Calculated properties

orthorhombic Mg$_3$PbH$_2$ (space group Cmcm) by DFT (PBEsol) → volume per atom 16.0 Å³ per atom
trigonal V$_6$AlSn (space group P-3) by HSEsol (remark: doubtful: it includes the strain energy of another functional's geometry) → energy relative to the Pm-3 ordering -32.00 meV/atom
triclinic C$_8$H$_8$O$_2$Se$_2$ (space group P-1) by r²SCAN+D3(BJ) → volume per atom 10.7 Å³ per atom
tetragonal MgCd$_2$Zn$_2$O$_5$ (space group I-4m2), +1.6% (001) biaxial strain by SCAN+rVV10 → strain energy per atom 1.640 meV/atom, average in-plane normal stress (+ tensile, − compressive) 1.155 GPa
monoclinic Pt$_7$Ni$_3$ (space group C2/m), antiferromagnetic order between adjacent (010) planes by BEEF-vdW → net magnetization 0.00 μ_B/atom
LiGaSe2 (space group I-42d) by DFT (r2SCAN) → formation energy per atom -1.07 eV/atom
tetragonal Na$_2$ZnSiTe$_4$ (space group I-4), at 2 GPa by DFT (PBEsol) → m$_e$* 1.31 m_e
rhombohedral calcium hexafluorotitanate (space group R-3m) by r²SCAN+D3(BJ) → formation energy per atom -3.85 eV/atom
chalcopyrite cadmium germanium arsenide by hybrid DFT (HSE06) → volume per atom 25.3 Å³ per atom
tetragonal Sr$_2$VInAl$_2$S$_8$ (space group P-42m) by PET-OMat-S (machine-learned potential) → G$_{Hill}$ 15.37 GPa, E$_{VRH}$ 39.64 GPa, single-crystal elastic constant C11 48.87 GPa, single-crystal elastic constant C12 18.01 GPa, single-crystal elastic constant C13 16.56 GPa, single-crystal elastic constant C33 92.73 GPa
monoclinic CoCu$_5$ (space group C2/m) by DFT (PBEsol) → average DOS within approximately ±0.2 eV of the Fermi level 0.844 states/eV per atom, spin polarisation in the vicinity of the Fermi level -58.96 %, maximum site-projected spin moment 1.284 μB
orthorhombic boron monoselenide (space group Fmm2) by hybrid DFT (HSE06) → calculated electronic band gap 2.67 eV